Simulation summary

Within optB88-vdW, 1T-HfSe2 (+1.6% biaxial strain in (0001), no Poisson relaxation) is found to have a lowest optical phonon at the zone centre (negative if imaginary) of 86.38 cm⁻¹. Within DFT (PBE), WZrC2 in #25 is found to have a lowest optical phonon at the zone centre (negative if imaginary) of 115.1 cm⁻¹. Sn2Ir in #225 was studied in DFT (PBEsol), where its lowest optical phonon at the zone centre (negative if imaginary) equals 145.2 cm⁻¹. Ge2Sb2SeTe4 in #8 was studied in MACE-MPA-0 (machine-learned potential), where its lowest optical phonon at the zone centre (negative if imaginary) equals -105.9 cm⁻¹. Within PET-OMAD-S+D3(BJ) (machine-learned potential), Al3In5N4P4 in #156 is found to have a lowest optical phonon at the zone centre (negative if imaginary) of 25.83 cm⁻¹. Nb3TaN4 in #65 was studied in PET-OMat-S (machine-learned potential), where its lowest optical phonon at the zone centre (negative if imaginary) equals -285.4 cm⁻¹. rutile ZnF2 in #136 was studied in PET-OMAD-S (machine-learned potential), where its lowest optical phonon at the zone centre (negative if imaginary) equals -41.86 cm⁻¹. Within MACE-MPA-0 (machine-learned potential), TaHfSi2 in #59 is found to have a lowest optical phonon at the zone centre (negative if imaginary) of -48.54 cm⁻¹. Within DFT (PBEsol), SnSiC2 in #186 is found to have a lowest optical phonon at the zone centre (negative if imaginary) of 81.15 cm⁻¹. corundum-type In2O3 in R-3c (+1% biaxial strain in the (0001) plane) was studied in PET-OMAD-S (machine-learned potential), where its lowest optical phonon at the zone centre (negative if imaginary) equals 123.6 cm⁻¹. TiPbO2Se in #123 was studied in MACE-MPA-0 (machine-learned potential), where its lowest optical phonon at the zone centre (negative if imaginary) equals -358.5 cm⁻¹. In2PAs in #115 (shear strain of +2.25% between the [001] and [100] directions) was studied in r2SCAN meta-GGA, where its lowest optical phonon at the zone centre (negative if imaginary) equals 61.03 cm⁻¹.